First-principles data

compound	case	theory	remark	axial ⁹¹Zr hyperfine coupling b (A∥ = a + 2b) [MHz]
m-zirconia	oxygen divacancy (V(O)–V(O)), charge -1, spin 1/2, on the O site with 4 Zr at a mean 2.21 Å and the O site with 4 Zr at a mean 2.21 Å, about Ci symmetry, nucleus: Zr with 5 O at 2.06 to 2.26 Å, with the most spin, mean of 2 alike	r2SCAN on HSE06 geometries	hardly checked against measurements for such a metal; the orbital term is left out, and may be large; the isotropic part lacks core polarization; in a test radical the isotropic part was over 25% off the all-electron value	7.30